Task: estimate the HSE06 hybrid DFT result for a missing Ge atom close to the SiO₂/Ge(001) heterointerface (3.4 Å into the Ge from interface 1, at a site bonded to 4 Ge) (remark: one site in one model; this method missed its lab check).
Answer: isotropic Ge-73 hyperfine coupling constant of the atom with the largest spin density, charge state -1 -291.7 MHz

Q: What does r2SCAN meta-GGA give for an O atom (bonded to 2 In and 2 Ga; 3.23 Å from the defect) at interstitial H (charge -1; as H on metal; nearest metals Ga at 1.7 Å, In at 1.9 Å, Ga at 3.0 Å, In at 3.2 Å and In at 3.4 Å) in amorphous oxide of In and Ga in the atomic ratio 2:1 (remark: not checked against measurements; a learned potential made the glass; the structure isn't a minimum in HSE06; usually not the lowest form at this charge; without the cell's charged background, about 0.2 eV higher per unit of positive charge; with the core hole its sign may differ)?
A: The ΔE_B(O 1s, initial state) with respect to the pristine-film O average is 0.16 eV and the initial-state O 1s core-level binding energy shift relative to the same atom in the defect-free structure is -0.11 eV.

Task: estimate the HSE06 on r2SCAN geometries result for an O atom (bonded to 2 Ga and 1 Zn; 3.46 Å from the defect) at an O vacancy (charge +2; the missing O was bonded to 3 Ga; nearest metals Ga at 2.3 Å, Ga at 2.4 Å, Ga at 2.7 Å, Zn at 2.9 Å and Ga at 3.1 Å) in amorphous Ga-Zn oxide (Ga:Zn = 2:1) (remark: such values missed their lab check; a learned potential made the glass; includes a lasting rearrangement of the glass).
Answer: oxygen-17 quadrupolar coupling C_Q -6.75 MHz

Task: estimate the r2SCAN+rVV10//rev-vdW-DF2 result for the reaction 3 HfI4(g) + 4 NH3(g) → Hf3N4(s) + 12 HI(g) (remark: this method missed its lab check, putting depositions too far uphill).
Answer: electronic energy of reaction 6.74 eV, Gibbs free energy of reaction at 200 °C and 1 bar partial pressure of each gas 2.68 eV, Gibbs free energy of reaction at 300 °C and 1 bar partial pressure of each gas 2.15 eV and Gibbs free energy of reaction at 400 °C and 1 bar partial pressure of each gas 1.61 eV

Q: What does LAK on r2SCAN geometries give for an O atom (bonded to 3 In and 1 Ga; 2.98 Å from the defect) at an O vacancy holding one H (charge -1; as H on metal; the missing O was bonded to 3 In and 1 Zn; nearest metals In at 1.8 Å, In at 2.2 Å, Zn at 2.2 Å, In at 2.3 Å and Zn at 3.7 Å) in a-InGaZnO (In:Ga:Zn = 2:1:2) (remark: such values missed their lab check; a learned potential made the glass; it may ionize in a larger cell; metals trap two of the electrons, and in HSE06 such forms are almost never as stable as charge +1)?
A: The oxygen-17 quadrupolar coupling C_Q is -4.02 MHz.

Task: estimate the rev-vdW-DF2 result for a bilayer of α-In2Se3-type Al2Se3 (fourfold side down) on α-In2Se3-type Al2Se3 (fourfold side up) sliding from AcBbA BcCaB to AcBbA CaAbC stacking (sites lettered from the bottom, anions in capitals) (remark: not checked against measurements).
Answer: lattice constant set equal to that of the freestanding monolayer 3.765 Å, change in the potential step ΔV = V(vacuum above) − V(vacuum below) -7.3 mV, half the magnitude of the change in 2D out-of-plane polarization on switching 0.032 pC/m, monolayer 2D elastic constant C11 98.8 N/m and monolayer 2D elastic constant C12 30.3 N/m

Q: What does ωB97M-V/SMD//B3LYP-D4 give for the aqueous oxidation of the Si-Si bond of SiH3-SiH3 (a cluster model of silicon) by H2O2 with HCl (microsolvated by 3 additional waters, 1 M etchant with its components preassociated, oxidation via a stepwise route) (remark: this method missed its lab check; in ωB97M-V/SMD it lies below a neighboring minimum, so is no barrier from that side)?
A: The TS2 free energy at 25 °C referenced to infinitely separated reactants (Si-O bond making, Si-Si and O-O bond breaking) is 133.0 kJ/mol.

Task: estimate the rev-vdW-DF2 result for the elementary step Ti(CH₃)Cl₃* → TiCl₃* + CH₃* on the Si-terminated C54-TiSi₂(111) slab bearing 17.6 H per nm² (1.36 nm² surface supercell) (remark: this method missed its lab check on clean surfaces' barriers; the layer has a lower arrangement that the search missed; the barrier may be far too high, as the path may not begin at the reactant's lowest pose; the surface itself rearranges; the layer rearranges into a higher form than its reference, and a lower one may exist; the search may have missed a lower arrangement of the layer; may include a further rebuilding of the surface; only an estimate, as no saddle converged).
Answer: transition-state energy referenced to the vapor-phase reactant 0.02 eV and difference in gas-referenced transition-state energy between the covered and clean surfaces (covered − clean) 0.97 eV

Task: estimate the r2SCAN+rVV10 result for a loss peak (mostly the symmetric stretch of H bonded to Mo and Si) in the infrared difference spectrum (after less before, reacting groups only, field normal to the surface, 20 cm-1 line width) of the step SiH3* → SiH2* + H* (earlier: SiH4 dissociates at its bond to H) on pristine Mo(110) (1.1 nm² supercell) (remark: such values missed their lab check in r2SCAN+rVV10; the product may have lower forms).
Answer: harmonic vibrational frequency 1509 cm-1

Task: estimate the HSE06 ΔSCF on r2SCAN+rVV10 geometries result for a Cl atom (bonded to Ti of the surface) of reacted SiCl4 (split into Cl3Si (on O and Ti) and Cl (on Ti)) on clean anatase TiO₂(101) surface (surface coverage 0.86 nm⁻²) (remark: not checked against measurements; other products may be lower).
Answer: Cl 2p3/2 BE shift (reference: Cl attached to Si in SiCl₄ vapor) -3.50 eV

Q: What does LAK on r2SCAN geometries give for an O atom (bonded to 1 In and 3 Ga; to 1 In and 2 Ga without the defect; 2.65 Å from the defect) at interstitial H (charge -1; as a hydroxyl; nearest metals Ga at 2.6 Å, Ga at 2.7 Å, Ga at 2.8 Å, Ga at 2.9 Å and Ga at 3.0 Å) in amorphous oxide of In and Ga in the atomic ratio 1:5 (remark: such values missed their lab check; a learned potential made the glass; metals trap two of the electrons, and in HSE06 such forms are almost never as stable as charge +1; includes a lasting rearrangement of the glass)?
A: The oxygen-17 quadrupolar coupling C_Q is 3.32 MHz.

Task: estimate the r2SCAN on r2SCAN+rVV10 geometries result for a Cl atom (bonded to Hf of the surface) of reacted NbCl5 (split into Cl4Nb (on Hf and O) and Cl (on Hf)) on HfO₂(1̄11) (monoclinic, clean surface) (surface coverage 0.76 nm⁻²) (remark: other products may be lower).
Answer: net Bader charge of the chlorine atom in the ground state -0.65 e, Bader charge of Cl with the core hole (hole charge included) 0.07 e and number of electrons gained by the adsorbate on core-hole formation from Bader analysis, which overestimates the charge transfer 0.21

Task: estimate the optB86b-vdW on r2SCAN geometries result for an interstitial tin atom (Snᵢ) in TiB₂ (space group No. 191) (remark: not checked against measurements; may not be converged with the cell's size; it pushes an atom of B off its site).
Answer: E_sol(Sn) vs. bulk Sn 13.64 eV

Q: What does PBEsol ΔSCF on r2SCAN+rVV10 geometries give for a C atom (bonded to 3 H and N; C-N 1.42 Å) of intact adsorbed Ta(NMe2)5 on hydroxyl-covered monoclinic ZrO₂(1̄11) with a bridging OH density of 4.5 × 10¹⁴ cm⁻² (surface coverage 0.75 nm⁻²) (remark: not checked against measurements; at best metastable, as a reacted form is lower; a bond of the surface opens)?
A: The C 1s CLS relative to the C bound to 3 H and N in gas-phase PDMAT is -0.93 eV.

Q: What does r2SCAN meta-GGA give for a silicon dopant on a ruthenium site (Si_Ru) in RuTi (space group No. 221)?
A: The Si Bader charge is -1.12 e, the local magnetic moment on Si is 0 μB, the relaxation volume is 0.0 Å³, the nearest Si–Ti separation is 2.69 Å and the nearest Si–Ru separation is 3.02 Å.

Q: What does HSE06 ΔSCF give for an N atom (bonded to 1 H at 1.01 Å, 1 Al at 1.90 Å and 2 Ga at 1.97 Å; bonded to the added H; 6.4 Å into the Al0.25Ga0.75N from the interface at the N face (000-1) of Al0.25Ga0.75N) at interstitial H (charge +1; 5.4 Å into the Al0.25Ga0.75N from the interface at the N face (000-1) of Al0.25Ga0.75N) in a stack of Al₂O₃/Al₀.₂₅Ga₀.₇₅N(0001) stack (remark: atoms' shifts narrowly missed their lab check; one small model of the interface; the glass has partly ordered)?
A: The ΔBE(N 1s) vs. the interior average of defect-free Al₀.₂₅Ga₀.₇₅N is 1.39 eV.

Q: What does LAK with a full core hole on r2SCAN geometries give for an O atom (neighbours Zn at 1.91 Å (which has 5 O), Zn at 1.92 Å (4 O), In at 2.24 Å (4 O); 3.1 Å from the defect) at an O vacancy (charge 0; the missing O was bonded to 3 In; nearest metals In at 1.3 Å, In at 1.7 Å, In at 3.4 Å, Zn at 3.5 Å and In at 3.5 Å) in amorphous oxide of In and Zn in the atomic ratio 2:1 (remark: such values missed their lab check; a learned potential made the glass; the structure isn't a minimum in HSE06; it may ionize in a larger cell; includes a lasting rearrangement of the glass)?
A: The shift in the O K-edge absorption threshold with respect to the same atom without the defect is -0.40 eV and the shift in the center of gravity of the O K-edge absorption relative to the same atom without the defect is 0.00 eV.

Q: What does r2SCAN meta-GGA give for Mg impurity in NbAl₃ (space group No. 139) (Δμ_i ≤ 0 and vacancy E_f ≥ 0 as the only bounds on the rich limits, no limits from other compounds) (remark: this method missed its lab check)?
A: The activation energy for Al-vacancy-mediated diffusion at equilibrium under Nb-rich conditions, referenced to the most stable site is 3.00 eV and the Q (V_Al mechanism, equilibrium, Al-rich, from the most stable site) is 3.64 eV.

Task: estimate the HSE06 hybrid DFT result for a strontium dopant on a zinc site (Sr_Zn) in MgZn₇Se₈ (space group No. 216) (ordered alloy, Wyckoff 4b, NN: 4 Se, d_avg = 2.47 Å, Δμ_i = 0 vs. pure elements) (remark: not checked against measurements).
Answer: formation energy (E_F = E_g/2) -1.13 eV, most stable charge state with the Fermi level at midgap 0.00 e and defect formation energy at the valence band maximum (q = 0) -1.13 eV

Task: estimate the DD-r2SCAN result for a silver dopant on a zinc site (Ag_Zn) in zincblende ZnSe (ground-state structure at each charge state q) (remark: not checked against measurements).
Answer: lowest eigenvalue of the elastic dipole tensor in charge state 0 (positive for lattice expansion) 0.4 eV, intermediate eigenvalue of the elastic dipole tensor in charge state 0 (positive for lattice expansion) 4.0 eV and P_1 in the 0 charge state (elastic dipole principal values ordered P_1 ≥ P_2 ≥ P_3, positive for dilatation of the crystal) 4.0 eV

Task: estimate the r2SCAN+rVV10 result for an orthorhombic (Pca2_1) HfO₂(001) ferroelectric capacitor with Ti-terminated TiN(111) electrodes at zero bias (8 cation planes thick, rock-salt TiN strained to fit the film, abrupt single-domain model, polarization counted from cubic fluorite, with 1/2 F added for each outermost cation at its top interface, polarized toward the top interface) (remark: not checked against measurements).
Answer: top-interface n-type SBH change from its stoichiometric value -0.49 eV

Q: What does PBEsol ΔSCF on r2SCAN geometries give for the complex formed by a boron dopant on a gallium site and a tin dopant on a gallium site (B_Ga–Sn_Ga) in zincblende GaAs (space group No. 216) (charge +1, atom: B with 4 As at 2.16 to 2.17 Å, part of the defect) (remark: such values missed their lab check, which had only other elements; one k-point can split like atoms by about 0.3 eV)?
A: The B 1s BE shift referenced to the boron-on-gallium defect with charge 0 is 0.24 eV.

Q: What does HSE06 hybrid DFT give for (Be, Zr)-codoped w-GaN with Be on 4.17% and Zr on 4.17% of cation sites (cell and ions relaxed to zero stress, single Ga₄₄Be₂Zr₂N₄₈ SQS cell) (remark: not checked against measurements)?
A: The electromechanical coupling coefficient k_t² is 1.9 %.

Q: What does HSE06-D3(BJ)//r2SCAN+rVV10 with a CCSD(T) cluster correction give for the etch step (*O)2SiF2 + Cl2(g) → (*O)SiClF2 + *OCl (Cl2 breaking the Si-O back bond; once the site has reacted with 1 HF) on α-quartz SiO₂(101̄0) surface with 7.6 vicinal Si-OH groups per nm² (1.31 nm² supercell) (remark: r2SCAN+rVV10 missed its lab check on barriers; a lower path may exist)?
A: The E_act (adsorbed reactants → TS) is 3.73 eV, the ΔE‡ measured from the separated reactants is 3.40 eV, the backward activation energy E_a,b is 1.16 eV and the overall energy barrier (largest rise from any state to a later one) is 3.73 eV.

Task: estimate the G0W0@ωB97X-D3(BJ)//ωB97X-D3(BJ) result for gaseous GeFBr (name: bromofluorogermylene).
Answer: negative of the energy of occupied level 1 relative to vacuum, counted from the highest, degenerate levels grouped 10.6 eV, negative of the energy of occupied level 2 relative to vacuum, counted from the highest, degenerate levels grouped 11.1 eV, negative of the energy of occupied level 3 relative to vacuum, counted from the highest, degenerate levels grouped 11.2 eV, negative of the energy of occupied level 4 relative to vacuum, counted from the highest, degenerate levels grouped 14.3 eV, negative of the energy of occupied level 5 relative to vacuum, counted from the highest, degenerate levels grouped 15.0 eV and negative of the energy of occupied level 6 relative to vacuum, counted from the highest, degenerate levels grouped 18.1 eV

Q: What does binary-encounter-Bethe (BEB) theory on Hartree-Fock orbitals with an ωB97M-V threshold give for gaseous Se(NEt2)(OH) (name: (diethylamido)(hydroxo)selenium) (remark: not checked against measurements)?
A: The total electron-impact ionization cross section at 10 eV is 0.371 Å², the total electron-impact ionization cross section at 12 eV is 1.02 Å², the total electron-impact ionization cross section at 15 eV is 2.47 Å², the total electron-impact ionization cross section at 20 eV is 6.21 Å², the total electron-impact ionization cross section at 30 eV is 12.0 Å² and the total electron-impact ionization cross section at 50 eV is 17.0 Å².

Task: estimate the optB88-vdW//rev-vdW-DF2 result for C₂H₅-precovered Ru(101̄5) (5.9 C₂H₅ per nm²) with adsorbed HCOOH (1.35 nm² surface supercell) (remark: the same calculation in rev-vdW-DF2 missed its lab check on clean surfaces; the layer rearranges into a higher form than its reference, and a lower one may exist; an adsorbed state may be short-lived; the layer has a lower arrangement that the search missed; the search may have missed a lower arrangement of the layer).
Answer: coverage-induced change in adsorption energy from the clean surface (positive if weaker) 0.81 eV

Q: What does r2SCAN+rVV10 give for Re_2 cluster on 1L-MoSe₂ (most favorable adsorption geometry found, cluster unreacted with the surface) (remark: this method missed its lab check; rests on an intact structure that is metastable against reacting with the surface)?
A: The energy gain per atom on clustering of isolated adatoms (positive if clustering is favorable) is 1.50 eV, the detachment energy of one atom to an isolated adatom is 3.00 eV, the excess energy per atom relative to the bulk metal is 5.17 eV and the binding energy per atom relative to free atoms (positive = bound) is 2.79 eV.

Q: What does HSE06 hybrid DFT give for Cd on Ga's site next to Cd on Ga's site in wurtzite GaN (space group P63mc) (charge +1, spin 3/2, about C1 symmetry, nucleus: Ga with 4 N at 1.90 to 1.96 Å, 4.09 Å from the atom with the most spin)?
A: The ⁶⁹Ga quadrupole coupling constant is 17.8 MHz, the quadrupolar asymmetry parameter η_Q is 0.27, the Voronoi atomic spin population ρ is -0.003 electrons, the l = 0 projected spin population in the atom's PAW sphere is -0.005 electrons, the l = 1 component of the spin population in the atom's PAW sphere is -0.006 electrons and the d-orbital spin population in the atom's PAW sphere is 0.011 electrons.

Q: What does r2SCAN+rVV10 give for a shorted metal-ferroelectric-metal structure of Pca2_1 HfO₂(001) with Ir(110) as top and bottom electrodes (8 cation planes thick, fcc Ir strained to fit the film, abrupt single-domain model, polarization counted from cubic fluorite, polarized from bottom to top, with one O moved from the film's outermost layer into the electrode at the top interface, one per 79 Å², neutral cell, planes counted from the interface that the polarization points away from) (remark: not checked against measurements; an electrode reconstructed; the defect may be spread over several sites)?
A: The Fermi-level-referenced band shift from the defect at cation plane 1 is 0.01 eV, the Fermi-level-referenced band shift from the defect at cation plane 2 is 0.01 eV, the Fermi-level-referenced band shift from the defect at cation plane 3 is 0.01 eV, the Fermi-level-referenced band shift from the defect at cation plane 4 is 0.00 eV, the Fermi-level-referenced band shift from the defect at cation plane 5 is -0.01 eV and the Fermi-level-referenced band shift from the defect at cation plane 6 is -0.02 eV.

Task: estimate the DD-PBE0 on HSE06 geometries result for Ti on Mg's site next to a vacancy of Mg in MgO (space group Fm-3m) (charge -1, spin 1/2, about Cs symmetry, nucleus: Ti with 6 O at 1.95 to 2.17 Å, part of the defect and with the most spin) (remark: transition-metal guests' couplings missed their lab check; much of the isotropic part may be the PAW potential's error; the orbital term is left out, and may be large).
Answer: ⁴⁷Ti isotropic hyperfine coupling constant 45.6 MHz

Task: estimate the HSE06 (partly with r2SCAN force constants) + T-matrix and Boltzmann transport result for a hydrogen dopant on a tellurium site (H_Te) in zincblende ZnTe (q = +1, H relaxed off-site to a vacancy–interstitial-like geometry, no electron–phonon scattering, defect density 1e20 cm⁻³) (remark: the same calculation in r2SCAN missed its lab check on dopants that give free carriers; the defect's scattering is probably a little low).
Answer: LTC at 300 K with the defect modelled solely by changes in interatomic force constants 6.41 W/m-K